Simulation summary

crystal  symmetry  theory  ΔEf [eV/atom]
orthorhombic Ca3Ni4Ge4  Immm  DFT-r2SCAN  -0.55
tetragonal Ni4Pd15Au  P4/mmm  DFT-r2SCAN  0.00